First-principles data

| Compound | Space group | Case | Method | (+/0) defect level above the top of the valence band [eV] |
|---|---|---|---|---|
| bixbyite In2O3 | Ia-3, no. 206 | fluorine–zinc defect pair (F_O–Zn_In) | PBE0 | 0.87 |